Relaxed structures from a DFT study of these cases:
- MoO2Cl2 adsorbed on a full inhibitor layer of butanethiol (bound by BuSH + OH* → C4H9S* + H2O; 5.7 per nm²) on wurtzite CoO(0001) with 5.7 bridging OH per nm² (a model of cobalt's native oxide)
- the reaction [C4H9S]* + MoO2Cl2 → Cl* + [C4H9S]MoO2Cl* at a full inhibitor layer of butanethiol (bound by BuSH + OH* → C4H9S* + H2O; 5.7 per nm²) on wurtzite CoO(0001) with 5.7 bridging OH per nm² (a model of cobalt's native oxide)
- the reaction MoO2Cl2 → MoO2Cl* + Cl* at a full inhibitor layer of butanethiol (bound by BuSH + OH* → C4H9S* + H2O; 5.7 per nm²) on wurtzite CoO(0001) with 5.7 bridging OH per nm² (a model of cobalt's native oxide)
- MoO2Cl2 adsorbed on a full inhibitor layer of butanethiol (bound by BuSH + OH* → C4H9S* + H2O; 5.7 per nm²), less one molecule per cell, on wurtzite CoO(0001) with 5.7 bridging OH per nm² (a model of cobalt's native oxide)
- the reaction O-H* + MoO2Cl2 → O-MoO2Cl* + HCl at a full inhibitor layer of butanethiol (bound by BuSH + OH* → C4H9S* + H2O; 5.7 per nm²), less one molecule per cell, on wurtzite CoO(0001) with 5.7 bridging OH per nm² (a model of cobalt's native oxide)
- the reaction MoO2Cl2 → MoO2Cl* + Cl* at a full inhibitor layer of butanethiol (bound by BuSH + OH* → C4H9S* + H2O; 5.7 per nm²), less one molecule per cell, on wurtzite CoO(0001) with 5.7 bridging OH per nm² (a model of cobalt's native oxide)
- the reaction [C4H9S]* + MoO2Cl2 → Cl* + [C4H9S]MoO2Cl at a full inhibitor layer of butanethiol (bound by BuSH + OH* → C4H9S* + H2O; 5.7 per nm²), less one molecule per cell, on wurtzite CoO(0001) with 5.7 bridging OH per nm² (a model of cobalt's native oxide)

They can include metastable forms and reference structures, such as a clean host or a free molecule. Learned potentials proposed many of the starting structures, and made any amorphous part.

A slab (C32Cl2Co48H80MoO50S8, net moment 2 μB), relaxed in r2SCAN+rVV10 with the first 40 atoms held:
221
Lattice="12.7368 0 0 -6.3684 11.0304 0 0 0 32.5" pbc="T T F"
H 1.754 0.906 6.001
H 8.122 0.905 6.001
H 0.161 3.662 6
H 6.529 3.664 6.001
H -1.429 6.42 6.001
H 4.937 6.42 6.001
H -3.023 9.176 6.001
H 3.343 9.177 6.001
O 1.616 0.841 6.953
O 7.983 0.842 6.953
O 4.662 0.851 7.036
O 11.029 0.853 7.035
O 0.023 3.599 6.952
O 3.07 3.609 7.035
O 6.391 3.6 6.953
O 9.437 3.61 7.036
O -1.568 6.356 6.953
O 1.477 6.366 7.036
O 4.799 6.357 6.953
O 7.845 6.368 7.035
O -3.161 9.113 6.953
O -0.115 9.124 7.035
O 3.206 9.114 6.953
O 6.253 9.125 7.036
Co -0.131 1.685 7.573
Co 6.237 1.686 7.574
Co -1.722 4.443 7.574
Co 4.645 4.444 7.574
Co -3.314 7.199 7.574
Co 3.053 7.201 7.574
Co -4.906 9.958 7.574
Co 1.461 9.959 7.574
Co 3.227 1.888 7.74
Co 9.595 1.89 7.74
Co 1.635 4.645 7.739
Co 8.002 4.647 7.74
Co 0.044 7.403 7.741
Co 6.411 7.405 7.739
Co -1.549 10.16 7.74
Co 4.818 10.162 7.739
O 6.249 1.833 9.537
O -0.056 1.852 9.528
O 4.768 4.597 9.511
O 3.117 7.362 9.54
O -4.783 10.056 9.525
O 1.591 10.147 9.517
O -1.627 4.582 9.558
O 6.234 7.311 9.648
O -3.192 7.364 9.556
O 3.171 1.814 9.678
O 9.518 1.834 9.687
O 1.582 4.613 9.677
O 8.015 4.577 9.665
O -0.074 7.333 9.68
O -1.684 10.108 9.702
O 4.68 10.115 9.677
Co 1.522 0.884 10.146
Co 7.858 0.954 10.19
Co -0.036 3.676 10.237
Co 6.351 3.68 10.162
Co 7.908 6.457 10.16
Co -0.014 9.227 10.186
Co 6.317 9.192 10.182
Co 11.129 0.933 10.334
Co 3.198 3.684 10.263
Co -1.666 6.388 10.311
Co 4.637 6.388 10.28
Co 1.554 6.458 10.31
Co 3.091 9.167 10.291
Co 4.734 0.908 10.417
Co 9.571 3.659 10.397
Co -3.253 9.153 10.36
O 1.569 0.771 12.048
O 7.765 1.019 12.124
O 6.571 3.78 12.062
O 7.781 6.564 12.085
O 6.262 9.133 12.101
O 0.078 9.315 12.1
O 0.121 3.68 12.17
O 3.268 3.683 12.185
O 4.589 6.257 12.209
O 1.479 6.542 12.241
O 3.099 9.035 12.228
O 11.104 0.915 12.278
O -1.609 6.318 12.287
O 4.707 0.863 12.421
O 9.589 3.628 12.372
O -3.238 9.114 12.377
Co 6.134 7.321 12.719
Co 3.047 1.829 12.812
Co -0.131 7.481 12.843
Co -4.9 10.04 12.81
Co 1.639 10.228 12.816
Co 9.44 1.737 12.921
Co 0.039 1.812 12.949
Co 6.264 1.99 12.891
Co 4.895 4.458 12.903
Co 1.669 4.606 12.936
Co 8.058 4.785 12.853
Co -3.292 7.226 12.894
Co -1.468 4.457 12.98
Co -1.576 10.005 12.988
Co 4.685 10.057 12.965
Co 3.002 7.241 13.175
O 1.72 2.498 14.059
S 4.684 8.112 14.421
Cl 6.429 10.795 14.561
S 9.063 0.182 14.692
S 5.961 3.433 14.664
S 9.048 5.866 14.722
S -0.588 8.777 14.689
S 2.689 5.613 14.8
S -0.912 3.289 14.969
H 6.856 0.366 15.675
H 9.561 3.396 15.711
H 6.851 6.264 15.666
H 7.836 7.736 15.683
H 1.098 7.125 15.795
S 2.896 0.459 15.872
Mo 1.248 2.199 15.877
C 7.846 6.66 15.882
C 7.845 0.726 15.968
H 7.832 1.817 15.961
H 0.653 5.432 16.028
H -2.508 8.294 16.032
H 4.044 3.155 16.053
C 1.476 6.146 16.095
H -1.334 6.989 16.091
C -1.446 8.074 16.14
C 5.109 3.027 16.22
C 10.486 3.07 16.192
C 4.212 8.108 16.183
H 3.137 8.301 16.155
H 5.288 1.971 16.424
H 10.436 2 16.392
H 4.37 7.083 16.521
O 1.979 3.41 16.775
H 4.656 10.122 16.788
H 5.971 9.002 17.056
C 4.885 9.103 17.103
H 5.369 4.945 17.158
C 8.248 0.19 17.33
H -2.111 4.923 17.265
C 8.269 6.361 17.311
H -3.234 9.608 17.296
H 1.817 10.127 17.319
C 5.565 3.889 17.381
H -3.418 6.629 17.436
C -0.875 8.637 17.432
H -0.95 9.73 17.414
C -3.763 10.549 17.411
H 9.298 0.437 17.524
H 6.65 3.796 17.511
C -1.949 3.858 17.455
H 8.21 5.282 17.475
H 2.987 5.556 17.527
C 2.079 6.165 17.505
H 0.196 8.407 17.485
H -4.83 10.334 17.469
Cl -0.057 1.21 17.614
H -0.893 3.738 17.7
H 2.38 7.182 17.759
H 6.382 6.835 18.22
H 7.518 8.168 18.194
H 6.344 0.442 18.305
H 7.387 1.843 18.397
H 0.907 4.616 18.423
C 7.438 7.089 18.358
C 7.385 0.75 18.455
H 2.767 1.324 18.548
H 3.774 3.63 18.538
H 8.908 3.574 18.494
H 0.193 6.21 18.545
C 4.383 8.85 18.528
C 3.075 0.279 18.641
C 1.14 5.667 18.597
H -1.572 6.996 18.64
H 3.301 9.021 18.556
H 4.172 0.285 18.663
H 10.092 2.303 18.745
C 9.976 3.388 18.655
C 4.851 3.482 18.668
C -1.571 8.09 18.674
H -2.623 8.383 18.659
H 4.988 2.408 18.82
H 4.52 7.791 18.776
H 4.884 10.768 19.414
H 6.129 9.543 19.603
C 5.05 9.705 19.593
C 7.868 0.313 19.831
H 5.244 5.31 19.78
C 7.863 6.767 19.784
C -2.297 4.054 19.943
C 5.349 4.227 19.895
H -2.368 5.142 19.874
H 1.53 10.254 19.911
H -4.925 10.85 19.942
H 8.876 0.685 20.024
H 7.843 5.693 19.97
C 1.758 5.833 19.979
H -3.857 7.114 19.98
H 0.107 8.233 20.035
C -0.931 8.564 19.969
H -0.938 9.654 20.032
C -3.835 10.77 19.96
H -1.253 3.801 20.145
H 6.407 4.016 20.073
H 2.663 5.229 20.073
H -3.599 9.705 20.071
H 2.04 6.873 20.169
H 7.203 7.246 20.511
H 7.215 0.687 20.622
H 4.662 9.461 20.585
H 9.843 3.737 20.801
H 4.798 3.933 20.791
H 1.066 5.526 20.766
H -1.461 8.176 20.842
C 3.085 0.519 21.146
H 2.828 1.578 21.061
H 4.176 0.448 21.192
H 2.687 0.152 22.094

A slab (C32Co48H80O48S8), relaxed in r2SCAN+rVV10 with the first 40 atoms held:
216
Lattice="12.7368 0 0 -6.3684 11.0304 0 0 0 27.5" pbc="T T F"
H 1.754 0.906 6
H 8.122 0.905 6.001
H 0.161 3.662 6
H 6.529 3.664 6.001
H -1.429 6.42 6.001
H 4.937 6.42 6
H -3.023 9.176 6.001
H 3.343 9.177 6.001
O 1.616 0.841 6.953
O 7.983 0.842 6.953
O 4.662 0.851 7.036
O 11.029 0.853 7.035
O 0.023 3.599 6.952
O 3.07 3.609 7.035
O 6.391 3.6 6.953
O 9.437 3.61 7.036
O -1.568 6.356 6.953
O 1.477 6.366 7.035
O 4.799 6.357 6.953
O 7.845 6.368 7.035
O -3.161 9.113 6.953
O -0.115 9.124 7.035
O 3.206 9.114 6.953
O 6.253 9.125 7.036
Co -0.131 1.685 7.573
Co 6.237 1.686 7.574
Co -1.722 4.443 7.574
Co 4.645 4.444 7.574
Co -3.314 7.199 7.574
Co 3.053 7.201 7.574
Co -4.906 9.958 7.574
Co 1.461 9.959 7.574
Co 3.227 1.888 7.74
Co 9.595 1.89 7.74
Co 1.635 4.645 7.739
Co 8.002 4.647 7.74
Co 0.044 7.403 7.741
Co 6.411 7.405 7.739
Co -1.549 10.16 7.74
Co 4.818 10.162 7.739
O -0.091 1.844 9.528
O 6.273 1.839 9.53
O -1.636 4.58 9.548
O 4.733 4.583 9.543
O -3.225 7.336 9.545
O 3.134 7.345 9.545
O -4.743 10.125 9.521
O 1.623 10.132 9.522
O 3.151 1.807 9.689
O 9.519 1.805 9.689
O 1.618 4.586 9.67
O 7.996 4.579 9.67
O -0.131 7.337 9.659
O 6.242 7.335 9.659
O -1.652 10.094 9.685
O 4.717 10.083 9.686
Co 1.492 0.926 10.199
Co 7.859 0.93 10.208
Co -0.034 3.682 10.187
Co 6.337 3.682 10.174
Co 1.516 6.461 10.217
Co 7.89 6.454 10.21
Co 0.014 9.215 10.181
Co 6.384 9.211 10.191
Co 11.118 0.897 10.344
Co 3.189 3.648 10.345
Co -1.697 6.381 10.318
Co 4.665 6.387 10.302
Co -3.235 9.141 10.304
Co 3.124 9.146 10.314
Co 4.746 0.902 10.363
Co 9.562 3.642 10.36
O 1.374 0.993 12.135
O 7.738 1.002 12.144
O 0.17 3.743 12.104
O 6.538 3.754 12.087
O 1.341 6.55 12.141
O 7.719 6.534 12.135
O 0.132 9.303 12.093
O 6.526 9.295 12.104
O 4.683 0.846 12.331
O 11.073 0.822 12.309
O 3.204 3.603 12.307
O 9.586 3.58 12.324
O -1.666 6.297 12.285
O 4.681 6.309 12.263
O -3.16 9.023 12.276
O 3.178 9.048 12.287
Co 1.676 4.745 12.831
Co 8.054 4.73 12.83
Co -0.206 7.5 12.839
Co 6.164 7.473 12.823
Co -4.64 10.201 12.799
Co 1.675 10.211 12.836
Co 9.403 1.71 12.931
Co 3 1.751 12.938
Co -0.155 1.937 12.876
Co 6.205 1.956 12.873
Co -1.48 4.438 12.947
Co 4.875 4.457 12.915
Co -3.336 7.171 12.915
Co 3.022 7.189 12.929
Co -1.55 9.991 12.929
Co 4.82 9.971 12.897
S 2.78 0.199 14.691
S 9.087 0.169 14.717
S -0.605 3.239 14.727
S 5.778 3.316 14.69
S 2.692 5.67 14.722
S 9.095 5.67 14.716
S -0.655 8.828 14.692
S 5.65 8.76 14.655
H 0.505 0.655 15.424
H 6.839 0.473 15.573
H 6.877 5.924 15.645
H 0.449 5.967 15.582
H -2.831 8.437 15.619
H 9.967 2.914 15.721
H 3.537 8.416 15.75
H 3.677 2.962 15.795
C 1.408 0.28 15.912
C 7.831 0.761 15.928
C 1.434 6.312 15.905
C 7.863 6.3 15.932
H 1.444 7.403 15.85
H 7.842 7.39 15.863
H 7.879 1.852 15.951
C 4.578 8.263 16.046
C -1.817 8.363 16.02
C 10.989 2.732 16.062
C 4.719 2.846 16.099
H 11.109 1.656 16.21
H 4.732 7.193 16.213
H -5.152 10.272 16.189
H 4.896 1.787 16.303
H -1.63 7.317 16.276
H 1.71 2.175 16.875
H -1.783 10.314 16.888
C 1.757 1.11 17.133
H -1.65 4.577 17.133
H 4.81 4.753 17.061
H 4.7 10.134 17.077
C -1.65 9.277 17.219
C 8.106 0.174 17.3
C -1.458 3.516 17.329
C 5.034 3.709 17.308
C 1.74 5.842 17.315
C 8.229 5.851 17.334
C 4.919 9.079 17.279
H 1.623 10.115 17.254
H 2.79 0.907 17.436
H 1.652 4.75 17.36
H 8.19 4.757 17.384
H 6.109 3.662 17.521
H -3.47 6.131 17.546
H 5.997 9.019 17.463
H 9.15 0.365 17.575
H -0.394 3.433 17.577
H 2.781 6.081 17.561
H -0.627 9.195 17.605
H -3.665 9.071 17.926
H -0.217 0.941 17.973
H 6.146 0.545 18.112
H -0.219 6.193 18.142
H 9.378 3.094 18.245
H 6.28 6.141 18.191
H 0.858 7.573 18.231
C 0.82 0.805 18.298
H 3.176 3.37 18.328
C 0.818 6.483 18.347
H 7.321 7.545 18.294
C -2.649 8.961 18.325
C 7.189 0.749 18.374
H 7.292 1.841 18.389
C 7.31 6.454 18.39
H 3.092 8.701 18.356
C 10.439 3.052 18.514
C 4.245 3.29 18.542
C 4.172 8.619 18.524
H -2.547 7.909 18.617
H -5.454 10.775 18.559
H 10.656 1.997 18.724
H 4.436 2.229 18.747
H 4.376 7.555 18.695
H 1 2.721 19.299
H -2.56 10.904 19.283
C 1.091 1.656 19.53
C -2.473 9.848 19.55
H -2.243 4.944 19.565
H 4.418 5.18 19.591
H 4.402 10.488 19.598
C 7.497 0.189 19.756
C -2.041 3.888 19.76
C 4.585 4.115 19.774
C 1.194 6.109 19.773
C 7.705 6.071 19.809
C 4.571 9.419 19.757
H 1.057 10.128 19.761
H 2.102 1.491 19.91
H 1.201 5.024 19.906
H 7.774 4.986 19.919
H 2.194 6.474 20.019
H 5.633 9.285 19.979
H -1.486 9.703 19.997
H 8.512 0.451 20.064
H -1 3.805 20.078
H 5.633 3.989 20.053
H 8.682 6.487 20.068
H 0.388 1.428 20.335
H -3.223 9.634 20.314
H 6.807 0.573 20.51
H 6.981 6.436 20.539
H 0.494 6.528 20.5
H 10.064 3.578 20.595
H 3.972 3.826 20.631
H 4.001 9.118 20.638

A slab (C28Cl2Co48H72MoO51S7, net moment 0.3 μB), relaxed in r2SCAN+rVV10 with the first 40 atoms held:
209
Lattice="12.7368 0 0 -6.3684 11.0304 0 0 0 30" pbc="T T F"
H 1.754 0.906 6
H 8.122 0.905 6.001
H 0.161 3.662 6
H 6.529 3.664 6.001
H -1.429 6.42 6.001
H 4.937 6.42 6
H -3.023 9.176 6.001
H 3.343 9.177 6.001
O 1.616 0.841 6.953
O 7.983 0.842 6.953
O 4.662 0.851 7.036
O 11.029 0.853 7.035
O 0.023 3.599 6.952
O 3.07 3.609 7.035
O 6.391 3.6 6.953
O 9.437 3.61 7.036
O -1.568 6.356 6.953
O 1.477 6.366 7.035
O 4.799 6.357 6.953
O 7.845 6.368 7.035
O -3.161 9.113 6.953
O -0.115 9.124 7.035
O 3.206 9.114 6.953
O 6.253 9.125 7.036
Co -0.131 1.685 7.573
Co 6.237 1.686 7.574
Co -1.722 4.443 7.574
Co 4.645 4.444 7.575
Co -3.314 7.199 7.574
Co 3.053 7.201 7.575
Co -4.906 9.958 7.574
Co 1.461 9.959 7.574
Co 3.227 1.888 7.74
Co 9.595 1.89 7.74
Co 1.635 4.645 7.739
Co 8.002 4.647 7.74
Co 0.044 7.403 7.741
Co 6.411 7.405 7.74
Co -1.549 10.16 7.74
Co 4.818 10.162 7.739
O -0.106 1.843 9.529
O 6.275 1.866 9.526
O -1.642 4.565 9.538
O 4.742 4.591 9.548
O -3.238 7.343 9.533
O 3.154 7.338 9.545
O 1.605 10.113 9.531
O -4.768 10.155 9.509
O 3.155 1.809 9.689
O 9.514 1.813 9.686
O 1.624 4.578 9.668
O 7.996 4.611 9.676
O -0.135 7.346 9.661
O 6.269 7.336 9.668
O -1.631 10.094 9.686
O 4.703 10.095 9.683
Co 1.486 0.947 10.202
Co 7.853 0.929 10.179
Co -0.037 3.681 10.181
Co 6.349 3.703 10.199
Co 1.521 6.459 10.185
Co -3.251 9.158 10.248
Co 6.372 9.22 10.181
Co 4.756 0.907 10.347
Co 3.202 3.65 10.349
Co -1.715 6.375 10.282
Co 4.692 6.393 10.32
Co 7.907 6.473 10.29
Co 3.126 9.14 10.31
Co 0.012 9.209 10.255
Co 11.104 0.903 10.363
Co 9.548 3.65 10.366
O 1.373 1.032 12.136
O 7.733 0.971 12.112
O 0.178 3.749 12.092
O 6.58 3.772 12.111
O 1.363 6.537 12.111
O 6.467 9.323 12.089
O -1.71 6.222 12.213
O 7.781 6.596 12.217
O -3.265 9.094 12.188
O 0.089 9.263 12.195
O 4.722 0.831 12.318
O 11.044 0.841 12.329
O 3.238 3.592 12.311
O 9.554 3.574 12.325
O 4.727 6.321 12.289
O 3.173 9.036 12.283
Co -0.234 7.399 12.746
Co 1.698 4.731 12.798
Co -4.718 10.235 12.803
Co 1.669 10.185 12.81
Co 3.047 1.726 12.925
Co 9.363 1.72 12.93
Co -0.165 1.957 12.876
Co 6.237 1.958 12.869
Co -1.499 4.412 12.918
Co 4.911 4.458 12.93
Co 8.086 4.783 12.883
Co 3.04 7.176 12.903
Co 6.199 7.517 12.862
Co -1.635 9.968 12.856
Co 4.798 9.991 12.939
Co -3.261 7.273 13.074
O -1.538 8.257 14.018
S 9.056 0.136 14.68
S 2.744 0.157 14.683
S -0.644 3.257 14.712
S 5.765 3.263 14.71
S 2.665 5.682 14.699
S 5.687 8.84 14.707
S 9.104 5.645 14.811
H -1.566 8.205 14.977
H -0.381 10.692 15.186
H 0.384 6.109 15.433
H 3.497 8.356 15.542
H 0.517 0.52 15.553
H 9.914 2.807 15.622
H 3.593 3.015 15.699
H 6.855 5.942 15.656
H 0.733 9.423 15.664
C 1.373 6.324 15.848
H 7.811 7.421 15.827
C 1.517 0.726 15.94
H 1.497 7.408 15.918
C 7.831 0.377 16.038
H 7.458 1.404 15.995
H 1.628 1.809 16.032
C 10.931 2.665 15.993
C 4.604 2.773 16.035
C 7.831 6.337 15.952
C 4.495 8.309 15.983
C 0.329 10.394 15.973
H 11.101 1.592 16.112
H 4.671 1.69 16.156
H 4.708 7.264 16.221
H -2.267 9.431 16.509
H 4.377 10.227 16.927
H 8.401 0.257 16.964
H -1.069 8.186 16.956
H -1.817 4.468 17.14
H 1.378 4.598 17.109
H 4.828 4.584 17.152
C 1.545 5.677 17.211
C -1.495 9.156 17.234
C 4.563 9.187 17.218
H -4.807 9.993 17.162
C 1.725 0.041 17.277
C -1.617 3.404 17.303
C 4.923 3.505 17.326
C -0.409 10.223 17.296
C 8.144 5.969 17.391
H 8.126 4.879 17.502
H 2.585 5.801 17.535
H 5.522 0.149 17.606
H 2.762 0.167 17.608
H -0.575 3.32 17.632
H 5.968 3.323 17.608
H -3.573 6.291 17.637
H 5.571 9.152 17.644
H 2.537 8.808 17.825
H -0.249 0.533 17.984
H 9.155 2.944 18.039
H -0.429 6.068 17.98
H 6.14 6.306 18.099
H 0.324 9.953 18.066
H 2.96 3.245 18.162
H 7.199 7.697 18.244
H -1.983 9.028 18.203
C 0.785 0.602 18.341
C 0.611 6.249 18.272
H 0.733 7.337 18.323
C 3.542 8.753 18.264
C 10.193 2.864 18.385
C 7.16 6.608 18.365
H 0.993 1.67 18.472
H 10.383 1.792 18.522
C 4.001 3.081 18.464
H 3.704 7.696 18.512
H 4.103 2.003 18.633
H 3.428 10.648 19.311
C 3.601 9.591 19.532
H 0.802 4.56 19.62
H -2.543 4.665 19.589
H 4.172 4.911 19.616
C 0.878 5.651 19.646
H -5.656 9.849 19.572
C 10.364 3.592 19.71
C -5.445 10.917 19.677
C 4.288 3.832 19.756
C 7.445 6.241 19.815
Cl 7.329 1.43 19.923
H 7.417 5.157 19.956
H 1.885 5.902 19.989
H 4.581 9.511 20.006
H -1.36 3.46 20.098
H 5.312 3.654 20.092
H 8.436 6.588 20.118
H -4.43 11.014 20.066
O -1.935 11.008 20.166
H 2.847 9.274 20.255
H 0.232 0.29 20.42
H 0.171 6.022 20.389
H 9.667 3.227 20.467
H 6.713 6.685 20.493
H 3.612 3.525 20.557
O 0.211 9.391 20.702
Mo -0.416 10.943 20.893
Cl 5.764 0.406 23.086

A slab (C28Cl2Co48H72MoO51S7), relaxed in r2SCAN+rVV10 with the first 40 atoms held:
209
Lattice="12.7368 0 0 -6.3684 11.0304 0 0 0 30" pbc="T T F"
H 1.754 0.906 6
H 8.122 0.905 6.001
H 0.161 3.662 6
H 6.529 3.664 6.001
H -1.429 6.42 6.001
H 4.937 6.42 6
H -3.023 9.176 6.001
H 3.343 9.177 6.001
O 1.616 0.841 6.953
O 7.983 0.842 6.953
O 4.662 0.851 7.036
O 11.029 0.853 7.035
O 0.023 3.599 6.952
O 3.07 3.609 7.035
O 6.391 3.6 6.953
O 9.437 3.61 7.036
O -1.568 6.356 6.953
O 1.477 6.366 7.035
O 4.799 6.357 6.953
O 7.845 6.368 7.035
O -3.161 9.113 6.953
O -0.115 9.124 7.035
O 3.206 9.114 6.953
O 6.253 9.125 7.036
Co -0.131 1.685 7.573
Co 6.237 1.686 7.574
Co -1.722 4.443 7.574
Co 4.645 4.444 7.575
Co -3.314 7.199 7.574
Co 3.053 7.201 7.575
Co -4.906 9.958 7.574
Co 1.461 9.959 7.574
Co 3.227 1.888 7.74
Co 9.595 1.89 7.74
Co 1.635 4.645 7.739
Co 8.002 4.647 7.74
Co 0.044 7.403 7.741
Co 6.411 7.405 7.74
Co -1.549 10.16 7.74
Co 4.818 10.162 7.739
O -0.101 1.842 9.531
O 6.28 1.862 9.528
O -1.639 4.557 9.54
O 4.746 4.589 9.545
O -3.233 7.34 9.535
O 3.154 7.34 9.54
O -4.766 10.149 9.51
O 1.603 10.119 9.531
O 3.156 1.806 9.689
O 9.512 1.805 9.69
O 1.626 4.577 9.666
O 8.01 4.61 9.676
O -0.135 7.342 9.661
O 6.279 7.336 9.668
O -1.637 10.097 9.684
O 4.711 10.094 9.684
Co 1.488 0.942 10.203
Co 7.852 0.929 10.202
Co -0.032 3.68 10.187
Co 6.36 3.703 10.185
Co 1.523 6.458 10.183
Co 0.007 9.211 10.239
Co 6.377 9.218 10.188
Co 4.759 0.906 10.349
Co 3.203 3.647 10.342
Co -1.714 6.367 10.287
Co 4.694 6.396 10.301
Co 7.914 6.47 10.297
Co 3.124 9.145 10.3
Co -3.25 9.154 10.254
Co 11.109 0.902 10.363
Co 9.555 3.641 10.376
O 1.381 1.022 12.138
O 7.712 0.97 12.138
O 0.194 3.748 12.099
O 6.59 3.788 12.096
O 1.368 6.541 12.106
O 6.476 9.317 12.099
O -1.708 6.205 12.225
O 7.795 6.589 12.224
O -3.253 9.092 12.194
O 0.075 9.272 12.176
O 4.724 0.843 12.321
O 11.061 0.838 12.335
O 9.565 3.541 12.337
O 3.244 3.589 12.304
O 4.736 6.338 12.267
O 3.174 9.039 12.269
Co -0.241 7.41 12.712
Co 1.719 4.732 12.799
Co -4.708 10.228 12.817
Co 1.652 10.172 12.811
Co 3.044 1.725 12.923
Co 9.368 1.674 12.944
Co -0.147 1.955 12.887
Co 6.219 1.998 12.866
Co -1.488 4.387 12.928
Co 4.912 4.484 12.89
Co 8.109 4.771 12.883
Co 3.054 7.177 12.896
Co 6.21 7.512 12.868
Co -1.633 9.985 12.877
Co 4.793 9.983 12.916
Co -3.245 7.276 13.072
O -1.505 8.292 14.037
S 2.785 0.141 14.68
S 8.968 0.09 14.716
S -0.626 3.235 14.739
S 5.732 3.35 14.697
S 2.578 5.751 14.722
S 5.654 8.834 14.703
S 9.133 5.638 14.807
H 0.202 6.203 14.915
H -1.564 8.191 14.991
H 6.615 0.467 15.214
H 1.174 7.616 15.372
C 1.086 6.529 15.474
H 9.905 2.776 15.567
H 3.524 2.977 15.567
H 6.882 5.96 15.638
H 0.595 0.329 15.692
H 3.511 8.359 15.683
C 7.544 0.555 15.788
C 10.909 2.567 15.945
H 7.876 7.405 15.874
C 1.596 0.637 16.003
H 11.044 1.484 15.963
C 4.527 2.887 15.99
C 7.864 6.316 15.959
C 4.538 8.297 16.047
H 7.657 1.608 16.057
H 1.614 1.727 16.066
H 4.697 1.837 16.241
H 4.761 7.246 16.25
H 1.187 9.653 16.726
H 4.5 4.823 16.896
C 0.919 6.142 16.929
H -1.216 6.355 16.929
H 0.889 5.049 17.007
C 1.132 10.707 17.023
H 4.429 10.182 17.057
C 4.671 3.785 17.206
H -4.471 9.943 17.245
C 1.971 0.005 17.33
C -1.659 3.155 17.332
H -1.868 4.229 17.301
C 4.718 9.15 17.29
H -1.001 10.615 17.281
C 8.15 5.887 17.388
H -0.354 7.824 17.357
H 8.073 4.795 17.466
H 1.788 6.481 17.504
C -0.363 6.736 17.505
H 3.02 0.228 17.559
H 5.695 3.727 17.595
H 9.183 6.146 17.649
H 5.777 9.173 17.569
H 2.023 10.903 17.632
H -0.619 3.038 17.661
H 2.673 3.368 17.878
C -0.124 10.942 17.855
H 6.119 0.987 18.028
H 9.107 2.581 17.996
H 6.165 6.288 18.111
H 0.038 0.311 18.236
H 2.836 8.591 18.175
H 10.356 1.39 18.312
C 10.147 2.467 18.327
C 3.683 3.412 18.305
H 7.273 7.639 18.264
C 7.196 6.551 18.374
C 1.091 0.5 18.474
C 3.893 8.626 18.462
H 1.196 1.587 18.561
H 3.908 2.404 18.673
H 4.19 7.592 18.671
C -0.538 6.416 18.982
H -0.574 5.336 19.143
H 3.346 5.385 19.132
H 0.08 9.143 19.054
C -0.064 10.217 19.191
H -1.459 6.845 19.383
C 3.704 4.405 19.458
H 3.733 10.5 19.548
H 0.296 6.808 19.569
C 10.294 2.999 19.744
C 4.058 9.47 19.719
H -5.012 9.788 19.741
H 10.019 4.056 19.796
H 4.721 4.545 19.836
C 7.477 6.158 19.816
H -0.976 10.359 19.773
H 0.781 10.578 19.785
C -4.914 10.876 19.8
O 6.827 2.6 19.884
H 7.406 5.075 19.942
H 5.104 9.504 20.032
H 2.487 0.073 20.076
H -1.41 2.905 20.092
H 8.486 6.459 20.114
H 3.077 4.077 20.29
H 9.656 2.454 20.442
H 6.773 6.626 20.507
H 3.471 9.072 20.549
H 0.811 0.195 20.61
O 4.698 1.512 21.215
Mo 6.216 2.215 21.409
Cl 7.621 0.793 22.462
Cl 6.04 4.088 22.652
